First-principles data

With RPBE//rev-vdW-DF2, we obtain for CoCl2* → CoCl* + Cl* over Si-terminated CoSi2(111) in the presence of 5.4 CH3 per nm² (1.12 nm² cell) (remark: this method puts whole depositions too far uphill; the surface itself rearranges; the layer rearranges into a lower form than its reference) a reaction energy with each species adsorbed separately of -0.43 eV. With r2SCAN+rVV10//rev-vdW-DF2, we obtain for the reaction Pt(CH3)2(cod)* → Pt(cyclo[CH2CH2CHCHCH2CHCHCH])(CH3)2* + H* on Pt(111) (cod: 1,5-cyclooctadiene) (remark: this method puts whole depositions too far uphill; an adsorbate's ring lies on the surface, and has nearly left its metal) a reaction energy with each species adsorbed separately of -0.65 eV. With RPBE//rev-vdW-DF2, we obtain for H2O2* → 2 OH* on O-precovered Ir(111) (9.7 O/nm²) (1.03 nm² cell) (remark: not checked against measurements; the layer rearranges into a higher form than its reference, and a lower one may exist; the search may have missed a lower arrangement of the layer) a reaction energy with each species adsorbed separately of -1.54 eV. Calculations on the reaction HI* → H* + I* on Ru(0001) precovered with 1.3 PhEt per nm² (1.59 nm² cell, PhEt: ethylbenzene) with rev-vdW-DF2 (remark: not checked against measurements) yield a reaction energy with each species adsorbed separately of -2.21 eV. With rev-vdW-DF2, we obtain for the reaction Cu(Me-amd)* → Cu* + Me-amd* on Al/Cu-terminated θ-CuAl2(101) (Me-amd: N,N'-dimethylacetamidinate) (remark: this method puts whole depositions too far uphill) a reaction energy with each species adsorbed separately of 0.11 eV. Calculations on the etch step *GeBr2 + HBr(g) → *GeBr2-Br + H (on 1 O) (HBr splitting its H-Br bond; once the site has reacted with 2 HBr) on bare rutile GeO2(110) (1.07 nm² cell) with r2SCAN+rVV10 (remark: not checked against measurements; other bonds change too; sensitive to the slab's thickness; the product isn't quite the equation's) yield an energy of reaction (infinitely separated reactants to product) of 0.20 eV. With optB88-vdW//rev-vdW-DF2, we obtain for the reaction SiCl3N(C(CH3)(NCH3))(CH3)* → Me-amd* + SiCl3* on Ni/Si-terminated NiSi(010) (axes b < a < c) (Me-amd: N,N'-dimethylacetamidinate) (remark: not checked against measurements; a lower, chelated state may have been missed) a reaction energy with each species adsorbed separately of -1.05 eV. With optB88-vdW//rev-vdW-DF2, we obtain for the reaction C2H5* → CH3CH* + H* on Rh(100) (remark: not checked against measurements) a reaction energy with each species adsorbed separately of -0.20 eV. Calculations on AlH3F(a) → AlH2F(a) + H(a) on RuAl(110)-Al/Ru with optB88-vdW//rev-vdW-DF2 (remark: this method puts whole depositions too far uphill) yield a reaction energy with each species adsorbed separately of -0.83 eV. With r2SCAN+rVV10//rev-vdW-DF2, we obtain for the cyclo[CH(SiI2)CHCHCHCH](ad) → C5H5(ad) + SiI2(ad) reaction on the Si termination of HfSi(210) (unit cell with b < c < a) (remark: not checked against measurements) a reaction energy with each species adsorbed separately of -0.41 eV. With HSE06-D3(BJ)//r2SCAN+rVV10 with a CCSD(T) cluster correction, we obtain for the reaction GeCl3* + H* → GeCl2* + HCl(g) (elimination from an adsorbed fragment; the group's Cl leaves with the other site's H) at two bonded surface atoms (Si-GeCl3 and Si-H) on otherwise H-terminated Si(110) (1.25 nm² cell) (remark: not checked against measurements) a reaction energy to the separated products of 2.26 eV, a ΔE to the adsorbed products (before desorption) of 2.12 eV and a gaseous product desorption energy of 0.14 eV. Calculations on MoI_ads → Mo_ads + I_ads on Mo5Si3(110), Si-terminated with rev-vdW-DF2 (remark: this method puts whole depositions too far uphill) yield a reaction energy with each species adsorbed separately of 0.61 eV.